First-principles data

When the gas-phase dissociative electron attachment e⁻ + SiMe3(NiPr2) → SiMe3 + NiPr2⁻ is calculated with B2GP-PLYP-D3(BJ)//ωB97X-D3(BJ) (remark: not checked against measurements), the thermochemical threshold at 0 K is 3.18 eV.
When dissociative electron attachment to gas-phase ZnHBr yielding Br⁻ and ZnH is calculated with r²SCAN-D4//ωB97X-D3(BJ) (remark: not checked against measurements), the thermochemical threshold at 0 K is 0.74 eV.
We ran PBE0-D3(BJ)//ωB97X-D3(BJ) on the Ge(GeH3)Cl2⁺ + Cl + 2e⁻ channel in electron ionization of gaseous Ge(GeH3)Cl3 (remark: not checked against measurements) and found that its thermochemical threshold at 0 K is 11.31 eV.
When the gas-phase dissociative ionization e⁻ + In(acac) → In + acac⁺ (rearranged) + 2 e⁻ (acac: acetylacetonato) is calculated with CCSD(T)//ωB97X-D3(BJ) (remark: not checked against measurements), the thermochemical threshold at 0 K is 12.26 eV.
We ran B2GP-PLYP-D3(BJ)//ωB97X-D3(BJ) on the gas-phase dissociative electron attachment e⁻ + Cu(PMe3) → Cu⁻ + PMe3 (remark: not checked against measurements) and found that its thermochemical threshold at 0 K is -0.17 eV.
When the gas-phase dissociative ionization e⁻ + nBuSH → nBu + SH⁺ + 2 e⁻ (parent molecule: 1-butanethiol) is calculated with r²SCAN-D4//ωB97X-D3(BJ) (remark: not checked against measurements), the thermochemical threshold at 0 K is 13.27 eV.
When the gas-phase dissociative electron attachment e⁻ + SiF(NH3) → SiF⁻ + NH3 is calculated with ωB97M-V//ωB97X-D3(BJ) (remark: not checked against measurements), the thermochemical threshold at 0 K is -0.01 eV.
When the gas-phase dissociative ionization e⁻ + ScCl3(NHMe2) → ScCl3⁺ + HNMe2 + 2 e⁻ is calculated with r²SCAN-D4//ωB97X-D3(BJ) (remark: not checked against measurements), the thermochemical threshold at 0 K is 12.43 eV.
When the gas-phase ion-pair formation e⁻ + SeO2Br2 → SeOBr2⁺ + O⁻ + e⁻ is calculated with r²SCAN-D4//ωB97X-D3(BJ) (remark: not checked against measurements), the thermochemical threshold at 0 K is 11.14 eV.
When the SnHBr2⁺ + Br + 2e⁻ channel in electron ionization of gaseous SnHBr3 is calculated with r²SCAN-D4//ωB97X-D3(BJ) (remark: not checked against measurements), the thermochemical threshold at 0 K is 11.16 eV.
We ran B2GP-PLYP-D3(BJ)//ωB97X-D3(BJ) on the gas-phase ion-pair formation e⁻ + AlH(iPr) → AlH⁻ + iPr⁺ + e⁻ (remark: not checked against measurements) and found that its thermochemical threshold at 0 K is 8.75 eV.
When the gas-phase dissociative electron attachment e⁻ + YCl2(OEt) → YCl(OEt) + Cl⁻ is calculated with PBE0-D3(BJ)//ωB97X-D3(BJ) (remark: not checked against measurements), the thermochemical threshold at 0 K is 1.69 eV.
We ran r²SCAN-D4//ωB97X-D3(BJ) on the gas-phase ion-pair formation e⁻ + MeNH2 → NHMe⁺ (rearranged) + H⁻ + e⁻ (parent molecule: methylamine) (remark: not checked against measurements) and found that its thermochemical threshold at 0 K is 9.48 eV.
We ran CCSD(T)//ωB97X-D3(BJ) on the electron-induced fragmentation of a free Ba(OH) molecule into a singly charged barium cation, neutral OH and 2 outgoing electrons (remark: not checked against measurements) and found that its thermochemical threshold at 0 K is 9.63 eV.
We ran CCSD(T)//ωB97X-D3(BJ) on the gas-phase dissociative electron attachment e⁻ + Ga(O)Me → GaMe + O⁻ (remark: not checked against measurements) and found that its thermochemical threshold at 0 K is 3.06 eV.
When the gas-phase dissociative ionization e⁻ + (SiMe2O)3 → C6H17O3Si3 (SMILES [CH2][Si]1(C)O[Si](C)(C)O[Si](C)(C)O1) + H⁺ + 2 e⁻ (parent molecule: hexamethylcyclotrisiloxane) is calculated with B2GP-PLYP-D3(BJ)//ωB97X-D3(BJ) (remark: not checked against measurements), the thermochemical threshold at 0 K is 17.83 eV.
We ran B2GP-PLYP-D3(BJ)//ωB97X-D3(BJ) on dissociative electron attachment to gas-phase InF(OH) yielding F⁻ and In(OH) (remark: not checked against measurements) and found that its thermochemical threshold at 0 K is -0.60 eV.
We ran PBE0-D3(BJ)//ωB97X-D3(BJ) on the gas-phase dissociative ionization e⁻ + AcOMe → CH3OCO⁺ + CH3 + 2 e⁻ (parent molecule: methyl acetate) and found that its thermochemical threshold at 0 K is 11.41 eV.
When the gas-phase dissociative ionization e⁻ + MgCl(OMe) → Mg(OMe) + Cl⁺ + 2 e⁻ is calculated with CCSD(T)//ωB97X-D3(BJ) (remark: not checked against measurements), the thermochemical threshold at 0 K is 17.70 eV.
We ran ωB97M-V//ωB97X-D3(BJ) on dissociative electron attachment to gas-phase WF5(NH2) forming NH2⁻ and WF5 (remark: not checked against measurements) and found that its thermochemical threshold at 0 K is 2.56 eV.
When the gas-phase dissociative ionization e⁻ + TaCl2(NMe2) → TaCl(NMe2)⁺ + Cl + 2 e⁻ is calculated with CCSD(T)//ωB97X-D3(BJ) (remark: not checked against measurements; a ground state's spin is unsure), the thermochemical threshold at 0 K is 11.49 eV.
When the gas-phase dissociative electron attachment e⁻ + HfCl2(NMe2)2 → HfCl(NMe2)2⁻ + Cl is calculated with r²SCAN-D4//ωB97X-D3(BJ) (remark: not checked against measurements), the thermochemical threshold at 0 K is 5.16 eV.
When the gas-phase ion-pair formation e⁻ + SiMe2 → SiMe⁺ + CH3⁻ + e⁻ is calculated with B2GP-PLYP-D3(BJ)//ωB97X-D3(BJ) (remark: not checked against measurements), the thermochemical threshold at 0 K is 10.06 eV.
When the gas-phase ion-pair formation e⁻ + GaMe2(NHtBu) → GaMe(NHtBu)⁺ + CH3⁻ + e⁻ is calculated with r²SCAN-D4//ωB97X-D3(BJ) (remark: not checked against measurements), the thermochemical threshold at 0 K is 9.02 eV.